Formula & Symmetry & experiment & Functional & Energy of formation [eV per atom] \\
\hline
MoTiF$_{6}$ & P2$_{1}$/c & - & r²SCAN+U & -3.2 \\
NpF$_{4}$ (neptunium tetrafluoride) & C2 & - & r2SCAN meta-GGA & -3.9 \\
NaMnTiI7 & P63mc & - & DFT (PBE) & -0.7 \\
K$_{2}$O (dipotassium oxide) & Imma & K2O (Fm-3m): formation enthalpy -361.5 kJ/mol (298 K) & HSE06 hybrid DFT & -0.8 \\
LiSrAlP2 & P21/c & - & DFT (PBE) & -1.0 \\
Al$_{2}$Nb & I4$_{1}$/amd & - & r2SCAN meta-GGA & -0.4 \\
MnBr$_{2}$ (manganese bromide) & Pnnm & MnBr2 (trigonal, P-3m1): formation enthalpy -379 kJ/mol, or -1.31 eV/atom (298 K) & r²SCAN+U & -1.2 \\
Rb5Lu(O2)4 & I-4 & - & r2SCAN meta-GGA & -1.5 \\
CuSmBaSe$_{3}$ & Cmcm & - & DFT (PBE) & -1.6 \\
ScTaO$_{4}$ (scandium tantalate) & Cmmm & - & r2SCAN meta-GGA & -3.4 \\
ScTh$_{2}$H$_{6}$ & P$\bar{3}$m1 & - & r²SCAN+rVV10 & -0.6 \\
ReNaK$_{2}$H$_{6}$ & Fm$\bar{3}$m & - & r²SCAN+rVV10 & -0.1 \\
Ni$_{2}$Lu$_{4}$C$_{5}$ & Pmm2 & - & r2SCAN meta-GGA & -0.5 \\
Si2O3F2 & Fdd2 & - & r2SCAN meta-GGA & -3.1 \\
AlOs$_{5}$Zr$_{3}$ & R$\bar{3}$m & - & DFT (PBE) & -0.4 \\
LaYBeO4 & P21/c & - & r2SCAN meta-GGA & -3.5 \\